compound  space group  system  method  remark  result
tetragonal PdCo2Mn  P4mm  under 6 GPa pressure  DFT-PBEsol  -  lowest Γ-point phonon frequency excluding acoustic modes (imaginary reported as negative) 129.6 cm^-1
trigonal Zr4S3SeTe4  P3m1  -  rVV10  -  calculated density 5.195 g/cc; average nearest-neighbor distance 2.725 Å; unit-cell edge length a 3.872 Å; lattice parameter c 25.86 Å; average Zr-site bond length (6 nearest neighbors) 2.783 Å
orthorhombic TiWSiGe  Pmm2  -  PET-OMAD-S (machine-learned potential)  -  Voigt–Reuss–Hill shear modulus 57.67 GPa; VRH Young's modulus 155.5 GPa; Hill-averaged Poisson ratio 0.348; polycrystalline longitudinal elastic wave velocity vl 5.173 km/s; transverse wave speed cT in a polycrystalline solid 2.497 km/s; elastic Debye temperature θD 339.4 K
monoclinic Al2In2N3P  Cm  under uniaxial strain of +0.5% in the [001] direction  DFT-r2SCAN  -  longest P bond length in the first coordination shell 2.409 Å; mean transverse strain ε_trans -0.143 %
orthorhombic CuSnAl  Ima2  -  WC  -  formation enthalpy -0.03 eV atom⁻¹
tetragonal magnesium gallium selenide  I-42m  -  PET-OMat-S (machine-learned potential)  -  lowest Γ-point phonon frequency excluding acoustic modes (imaginary reported as negative) 81.15 cm^-1; average κL at 300 K 8.575 W/m-K; lattice thermal conductivity perpendicular to the c axis at 300 K 10.16 W/m-K; lattice thermal conductivity κL along c at 300 K 5.405 W/m-K; average κL at 300 K (isotopically pure) 8.877 W/m-K
Y2C  Cmcm  -  AM05  doubtful: it includes the strain energy of another functional's geometry  formation enthalpy -0.20 eV atom⁻¹
orthorhombic AgYSrS2Se  Cmcm  -  DFT-r2SCAN  -  theoretical band gap Eg 1.95 eV